Task: estimate the harmonic transition-state theory on r2SCAN+rVV10//rev-vdW-DF2 result for Rh(CH₂CHCH₂)₃* dissociation into Rh(CH₂CHCH₂)₂* and CH₂CHCH₂* on Rh(100) (remark: the same calculation in rev-vdW-DF2 missed its lab check on barriers; a bond is so stretched that an adsorbate may be little more than its pieces; the path may not begin at the reactant's pose; it probably has a faster way to split; the saddle is mainly another motion than the bond's breaking).
Answer: 200 °C forward rate constant, log10(k/s⁻¹) 13.0, 300 °C forward rate constant, log10(k/s⁻¹) 13.1 and 400 °C forward rate constant, log10(k/s⁻¹) 13.1

Task: estimate the harmonic transition-state theory on RPBE//rev-vdW-DF2 result for the reaction Ru(acac)2(CO)₂* → Ru(acac)(CO)₂* + acac* on Ru(0001) precovered with 5.0 CH₃ per nm² (1.59 nm² cell, acac: acetylacetonate) (remark: may be too fast, as any rise to the separated fragments isn't counted; the reactant is unbound in this method, so this means little).
Answer: 200 °C forward rate constant, log10(k/s⁻¹) 1.3, 300 °C forward rate constant, log10(k/s⁻¹) 3.5 and 400 °C forward rate constant, log10(k/s⁻¹) 5.1

Q: What does harmonic transition-state theory on RPBE//rev-vdW-DF2 give for Ir(acac)2* + H* → Ir(acac)* + Hacac* on Ir(211) (Hacac: acetylacetone (enol), acac: acetylacetonate) (remark: the saddle is only one stage's, and another may be higher; the barrier may be far too high, as the path may not begin at the reactant's lowest pose; DFT didn't follow the whole path)?
A: The log10(k_f/s⁻¹) at 200 °C, per site at unit coverages is -3.9, the log10(k_f/s⁻¹) at 300 °C, per site at unit coverages is -0.9, the log10(k_f/s⁻¹) at 400 °C, per site at unit coverages is 1.2 and the log₁₀(k_−1/s⁻¹), reverse step, per site with θ = 1 for each reacting adsorbate, T = 300 °C is -0.8.

Q: What does harmonic transition-state theory on optB88-vdW//rev-vdW-DF2 give for the reaction MoO2F2* → MoOF2* + O* on Mo(110) precovered with 10.7 CO per nm² (1.12 nm² cell) (remark: the same calculation in rev-vdW-DF2 missed its lab check on clean surfaces' barriers; the layer rearranges into a higher form than its reference, and a lower one may exist; may be too fast, as any rise to the separated fragments isn't counted)?
A: The 200 °C forward rate constant, log10(k/s⁻¹) is 0.8, the 300 °C forward rate constant, log10(k/s⁻¹) is 2.8 and the 400 °C forward rate constant, log10(k/s⁻¹) is 4.3.